First-principles data

KCaP (space group P6₃/mmc, #194) by HSEsol -> volume 24.6 Å³ per atom
CaPbLu₂O₅ (space group P2₁/m, #11) by DFT (r2SCAN) -> volume 14.6 Å³ per atom